Computed values

We ran transition-state theory on r2SCAN+rVV10 on the reaction BuCCH → C6H9* + H* (by C-H scission; BuCCH = 1-hexyne) on bare W(110) (1.13 nm² cell, gas at 10 Pa) (remark: this method missed its lab check on sticking probabilities) and found that its Arrhenius activation energy of the reaction from the adsorbed state (250 °C) is 1.09 eV, its log10 of the prefactor of the reaction from the adsorbed state in s⁻¹ (250 °C) is 13.7, its log10 of the rate constant of the reaction from the adsorbed state in s⁻¹ (250 °C) is 3.2, its log10 of the reverse rate constant in s⁻¹ (250 °C) is 1.7 and its log10 of the reaction probability per collision (250 °C) is 0.0. When the gas-phase ligand exchange SiH(CH3)3 + SiH2Cl2 → SiHCl(CH3)2 + SiH2ClCH3 is calculated with ωB97X-D3(BJ), the Si-C distance (reacting bond in the first reactant) is 1.87 Å, the Si-C Mayer bond order (reacting bond in the first reactant) is 1.11, the Hirshfeld charge on the Si in the first reactant is 0.36 e, the Si-Cl distance (reacting bond in the second reactant) is 2.04 Å, the Si-Cl Mayer bond order (reacting bond in the second reactant) is 1.18 and the Hirshfeld charge on the Si in the second reactant is 0.35 e. When C2H6 adsorbed on Si-terminated tetragonal MoSi2(112) is calculated with RPBE//rev-vdW-DF2 (remark: the same calculation in rev-vdW-DF2 missed its lab check), the adsorption energy (negative if bound) is 0.12 eV and the formation energy (against CH4(g) and H2(g)) is 0.94 eV. We ran LAK on r2SCAN geometries on a Zn atom (bonded to 4 O; 3.85 Å from the defect) at an O vacancy (charge 0; the missing O was bonded to 4 In; nearest metals In at 1.5 Å, In at 2.1 Å, In at 2.2 Å, In at 2.6 Å and Zn at 3.7 Å) in a-In–Ga–Zn–O with cation ratio In:Ga:Zn = 5:1:6 (remark: such values missed their lab check; a learned potential made the glass) and found that its quadrupole coupling C_Q of ⁶⁷Zn is 19.3 MHz. We ran r2SCAN meta-GGA on sphalerite-type GaN with Lu occupying 50% of the cation sublattice (0 GPa, Ga$_{24}$Lu$_{24}$N$_{48}$ quasirandom supercell, single configuration) (remark: not checked against measurements) and found that its lattice constant a is 4.803 Å. When the gas-phase reaction Mg(nPr)2 → Mg(nPr) + nPr is calculated with a collision-limit estimate on CCSD(T)//PBE0-D3(BJ) (remark: not checked against measurements), the log10 of an upper bound on the high-pressure rate constant in s⁻¹ (200 °C) is -6.9, the log10 of an upper bound on the high-pressure rate constant in s⁻¹ (300 °C) is -2.2 and the log10 of an upper bound on the high-pressure rate constant in s⁻¹ (400 °C) is 1.1. When the aqueous reaction of the OH⁻ ion with Zr(OH)$_{3}$-NH$_{2}$ (a model cluster for the oxidised surface of zirconium nitride) that breaks the Zr–N bond (explicit solvation by 3 extra waters, 1 molar etchant, hydrolytic mechanism) is calculated with ωB97M-V/SMD//B3LYP-D4 (remark: this method missed its lab check; includes the metal's uptake of water; the metal may hold too few waters), the electronic energy of the reactant complex relative to the separated reactants is -189.4 kJ/mol, the electronic energy of the transition state relative to the separated reactants (Zr-N breaks) is -155.6 kJ/mol and the electronic energy of the product complex relative to the separated reactants is -177.4 kJ/mol. When the reaction O-H* + Ru(EtCp)(dmpd) → O-Ru(EtCp)* + Hdmpd (Ru(EtCp)(dmpd) = (2,4-dimethylpentadienyl)(ethylcyclopentadienyl)ruthenium) at a full inhibitor layer of acetic acid (bound by AcOH + OH* → C2H3O2* + H2O; 3.4 per nm²), less one molecule per cell, on amorphous SiO2 with 4.1 OH per nm² (1.45 nm² cell) is calculated with r2SCAN+rVV10 (remark: not checked against measurements; one patch of a glass that a learned potential made; the slab has a lower form), the transition-state energy (relative to the separated reactants) is 0.66 eV, the activation barrier (from the adsorbed state) is 1.43 eV, the shift of the transition-state energy by the inhibitor (inhibited less uninhibited surface, each at its best site) is 1.22 eV, the reaction energy (from the separated reactants to the adsorbed products) is -0.38 eV and the reaction energy (from the separated reactants to the separated products) is 1.13 eV. We ran transition-state theory on rev-vdW-DF2//r2SCAN+rVV10 on the reaction Ru(chd)(CO)3 → C9H7O3Ru* + H* (by C-H scission, on the surface's metal atoms; Ru(chd)(CO)3 = tricarbonyl(1,3-cyclohexadiene)ruthenium) at a full inhibitor layer of butanethiol (bound by BuSH → C4H9S* + ½ H2; 5.6 per nm²) on clean (100) surface of TiN (at a gas pressure of 10 Pa, in a 1.78 nm² simulation cell) (remark: not checked against measurements; from a constrained structure, not a true saddle; its electronic state is in doubt; the final products' energy is unknown; the inhibitors move aside, over an unknown barrier; the reference layer relaxed to a lower form; with estimated vibrations) and found that its log10 of the net rate per site in s⁻¹, ignoring competing reactions (150 °C) is -64.0, its log10 of the net rate per site in s⁻¹, ignoring competing reactions (250 °C) is -52.1 and its log10 of the net rate per site in s⁻¹, ignoring competing reactions (350 °C) is -44.0. When Hf-doped SrTiO$_{3}$ perovskite (2 Hf replacing Ti per 8 f.u.) (one quasi-random cell, stress-free, space group Cc) is calculated with DFT (PBEsol) (remark: not checked against measurements; functionals give different space groups), the calculated band gap is 2.29 eV. We ran r2SCAN+rVV10//rev-vdW-DF2 on the bond scission of adsorbed CH$_{3}$CHNCH$_{3}$ that gives CH$_{3}$CNCH$_{3}$* and H* on copper (111) (remark: not checked against measurements) and found that its reaction energy (each species adsorbed separately) is 0.14 eV. We ran ωB97X-D3(BJ) on gaseous InHFCl⁻ (doublet, anion of: chlorofluorohydridoindium) and found that its harmonic wavenumber (mode 1 of 6 in ascending order) is 115 cm-1, its harmonic wavenumber (mode 2 of 6 in ascending order) is 272 cm-1, its harmonic wavenumber (mode 3 of 6 in ascending order) is 440 cm-1, its harmonic wavenumber (mode 4 of 6 in ascending order) is 449 cm-1, its harmonic wavenumber (mode 5 of 6 in ascending order) is 474 cm-1 and its harmonic wavenumber (mode 6 of 6 in ascending order) is 1553 cm-1. When the transfer of one fluorine atom from adsorbed MoNF$_{3}$ to the Mo/N-terminated β-Mo$_{2}$N(001) surface to leave adsorbed MoNF$_{2}$ is calculated with RPBE//rev-vdW-DF2, the activation barrier from the adsorbed reactant is 0.73 eV. We ran LAK on cubic ZrP (remark: not checked against measurements) and found that its product ρλ of resistivity and mean free path (constant mean free path) is 9.51 ×10⁻¹⁶ Ω m². We ran DD-r2SCAN on Sn on Ga's site next to a vacancy of Ga in wurtzite GaN (P63mc) (net spin 2 μB at charge 0 and 1 μB at charge -1) (remark: such values missed their lab check) and found that its vertical emission energy if radiative (electron capture at charge 0) is 1.21 eV, its vertical photoionization energy (electron release from charge -1) is 2.49 eV, its vertical emission energy if radiative (hole capture at charge -1) is 1.20 eV and its vertical photoionization energy (hole release from charge 0) is 2.48 eV. When interstitial N (N$_{\mathrm{i}}$) diffusion in Ir (Fm$\bar{3}$m) is calculated with RPBE on rescaled r2SCAN geometries (remark: the same calculation in r2SCAN missed its lab check on diffusivities), the migration barrier for diffusion in three dimensions (without zero-point energy) is 2.07 eV and the migration barrier for diffusion in three dimensions (with zero-point energy from r2SCAN) is 2.03 eV. When gaseous SeEtF (name: ethylfluoroselenium) is calculated with r2SCAN-D4//ωB97X-D3(BJ) (remark: not checked against measurements), the vertical ionization energy is 8.76 eV, the adiabatic ionization energy is 8.67 eV, the adiabatic electron affinity is 1.04 eV and the anion vertical detachment energy is 2.40 eV. We ran ωB97M-V//ωB97X-D3(BJ) on gaseous Rh(EtCp)(C2H4) (name: (ethylcyclopentadienyl)(ethylene)rhodium) and found that its Rh 4d share of the orbital emptied by vertical ionization is 50 %, its C 2p share of the orbital emptied by vertical ionization is 46 % and its root-mean-square radius of the orbital emptied by vertical ionization is 1.8 Å. We ran rev-vdW-DF2 on cyclo[CH(SiI)CHCHCHCH] adsorbed on Sc/Si-terminated ScSi(010) (axes c < a < b) (remark: this method missed its lab check; some starts fell apart, so it may be short-lived) and found that its formation energy (against HI(g), SiH4(g), CH4(g) and H2(g)) is 3.72 eV. We ran HSE06 + Boltzmann transport with a constant mean free path on CaNiGa2 (Cmcm) (r2SCAN structure, axes a < c < b) (remark: the same calculation in r2SCAN missed its lab check) and found that its ordinary weak-field Hall coefficient at 295 K (negative if electron-like) (field along a) is -0.333 ×10⁻¹⁰ m³/C, its ordinary weak-field Hall coefficient at 295 K (negative if electron-like) (field along b) is 2.83 ×10⁻¹⁰ m³/C, its ordinary weak-field Hall coefficient at 295 K (negative if electron-like) (field along c) is -1.05 ×10⁻¹⁰ m³/C and its ordinary weak-field Hall coefficient at 295 K (negative if electron-like) (averaged over directions) is 0.479 ×10⁻¹⁰ m³/C. When an O atom (in H2HfO2; bonded to H and Hf; one of 2 alike) of the adsorbed product of the step O-H* + O-Hf(OH)3* → (O)2Hf(OH)2* + H2O (earlier: HfCl4 binds at O-H and loses Cl as HCl, then H2O replaces the grafted group's Cl with OH, releasing HCl (three times)) on hydroxylated α-Al$_{2}$O$_{3}$(0001) (15.3 bridging OH/nm²) (areal coverage of 0.73 per square nanometer) is calculated with r2SCAN+rVV10 (remark: the product may have lower forms), the bond length O-H is 0.96 Å, the bond length O-Hf is 2.00 Å and the height above the adsorbate-free surface's top heavy atom is 2.8 Å. When the Rh adatom on the Al-terminated (210) surface of CsCl-type RhAl (lowest-energy termination, no surface reconstruction) is calculated with r2SCAN + transition-state theory with r2SCAN vibrations (remark: this method missed its lab check on pure metals' adatoms; uses lower magnetic states in which it wasn't relaxed), the log10 of the defect's own diffusion coefficient in cm²/s at 300 °C (along [001]) is -15.7, the log10 of the surface mass-transport diffusivity δD in cm³/s at 100 °C (along [001], stoichiometric crystal) is -38.8, the log10 of the surface mass-transport diffusivity δD in cm³/s at 300 °C (along [001], stoichiometric crystal) is -28.4 and the log10 of the surface mass-transport diffusivity δD in cm³/s at 400 °C (along [001], stoichiometric crystal) is -25.5. When gaseous Se(OEt)⁺ (triplet, cation of: ethoxoselenium) is calculated with r2SCAN-D4//ωB97X-D3(BJ) (remark: the singlet is spin-contaminated, so the true gap is probably about twice this), the electronic energy of the singlet relative to the triplet is 0.24 eV. We ran harmonic transition-state theory on r2SCAN+rVV10//rev-vdW-DF2 on the reaction P2* → 2 P* on Ni-terminated δ-Ni2Si(100) (axes b < a < c) (remark: the same calculation in rev-vdW-DF2 missed its lab check on barriers; the saddle has no imaginary mode on a rigid slab; the barrier may be too low, as DFT didn't follow the whole path) and found that its log10 of the forward rate constant in s⁻¹ (200 °C) is 10.1, its log10 of the forward rate constant in s⁻¹ (300 °C) is 10.6 and its log10 of the forward rate constant in s⁻¹ (400 °C) is 11.0. We ran r2SCAN+rVV10//rev-vdW-DF2 on CH$_{3}$C(O)NCH$_{2}$* + O* -> CH$_{3}$C(O)NCH* + OH* on Ru (0001) (remark: not checked against measurements) and found that its reaction energy (each species adsorbed separately) is 0.71 eV. When titanium at the Σ5 (001) twist grain boundary in face-centered cubic rhodium (lowest-energy site, one solute atom per 0.72 nm²) is calculated with r2SCAN meta-GGA, the shortest Ti-Rh distance from the solute is 2.60 Å, the Bader charge of the Ti solute is 1.56 e and the Voronoi volume of the Ti solute is 13.6 Å³. When an O atom (bonded to 1 In, 1 Ga and 1 Zn; 3.45 Å from the defect) at interstitial H (charge -1; as a hydroxyl; nearest metals Ga at 2.4 Å, Ga at 2.5 Å, Zn at 2.5 Å, Zn at 3.2 Å and In at 3.4 Å) in reduced-density amorphous InGaZnO$_{4}$ (ρ = 4.75 g cm⁻³) is calculated with r2SCAN meta-GGA (remark: such values missed their lab check; a learned potential made the glass; metals trap two of the electrons, and in HSE06 such forms are almost never as stable as charge +1; includes a lasting rearrangement of the glass), the quadrupole coupling C_Q of ¹⁷O is 4.36 MHz and the field-gradient asymmetry η is 0.27. We ran rev-vdW-DF2//r2SCAN+rVV10 on the etch step *NbBr3 + *Br → NbBr4(g) (the Nb is an adatom, and takes Br from the terrace) on Nb(110) with 3.3 Br/nm² on the terrace (1.23 nm^2 surface supercell) (remark: not checked against measurements; a higher saddle may lie on the way; other bonds change too; the open-shell product is less sure) and found that its overall barrier (largest rise from any state to a later one, desorption included) is 5.75 eV. When VCl$_{2}$(SH)⁻ formation by electron attachment to gas-phase VCl$_{3}$(SH) with loss of a neutral chlorine atom is calculated with B2GP-PLYP-D3(BJ)//ωB97X-D3(BJ) (remark: not checked against measurements), the thermochemical threshold energy at 0 K is 0.92 eV. We ran r2SCAN+rVV10 on the reaction Mo(MeCp)(CO)2(NO) → O* + C8H7MoNO2* (Mo(MeCp)(CO)2(NO) = dicarbonyl(methylcyclopentadienyl)(nitrosyl)molybdenum) at a full inhibitor layer of acetic acid (bound by AcOH → C2H3O* + O* + ½ H2; 3.9 per nm²) on bare (110) face of molybdenum (simulation cell cross-section 1.54 nm²) (remark: not checked against measurements; from a constrained structure, not a true saddle) and found that its transition-state energy (relative to the separated reactants) is -1.70 eV and its shift of the transition-state energy by the inhibitor (inhibited less uninhibited surface, each at its best site) is 5.07 eV. When the gas-phase dissociative ionization e⁻ + Htfac → CF3C(OH)CHC(O)CH2⁺ (rearranged) + H + 2 e⁻ (parent molecule: trifluoroacetylacetone (enol)) is calculated with PBE0-D3(BJ)//ωB97X-D3(BJ), the thermochemical threshold energy at 0 K is 12.16 eV. We ran harmonic transition-state theory on RPBE//rev-vdW-DF2 on the reaction of surface-bound Si$_{3}$H$_{8}$ with one bromine adatom to yield SiH$_{3}$SiH$_{2}$SiH$_{2}$ and HBr, both adsorbed, on the Si-terminated (210) face of TiSi (b axis shortest, a axis longest) (remark: an adsorbate has partly split; a lower path, on which other bonds change too, may exist) and found that its log10 of the forward rate constant in s⁻¹ (200 °C, per site at unit coverages) is -3.0, its log10 of the forward rate constant in s⁻¹ (300 °C, per site at unit coverages) is -0.1, its log10 of the forward rate constant in s⁻¹ (400 °C, per site at unit coverages) is 1.9 and its log10 of the backward rate constant in s⁻¹ (300 °C, per site at unit coverages) is 7.6.